Calculated properties

compound	space group	method	formation energy per atom [eV atom⁻¹]
CuGaS2 (copper thiogallate)	P6_3/mmc	SevenNet-l3i5 (machine-learned potential)	-0.37